First-principles data

compound & case & method & remark & ¹⁷O NMR quadrupolar coupling parameter C_Q [MHz] & electric field gradient asymmetry parameter \\
\hline
amorphous InGaZnO4 of low density (4.75 g/cm³) & O atom (neighbours Ga at 1.83 Å (which has 4 O), Zn at 1.86 Å (3 O), Ga at 1.92 Å (3 O); 2.27 Å from the defect) at an O vacancy (charge 0; the missing O was bonded to 1 In, 1 Ga and 1 Zn; nearest metals Ga at 1.5 Å, In at 1.9 Å, Zn at 2.2 Å, Ga at 3.3 Å and Ga at 3.4 Å) & LAK on r2SCAN geometries & such values missed their lab check; a learned potential made the glass & 3.65 & 0.73 \\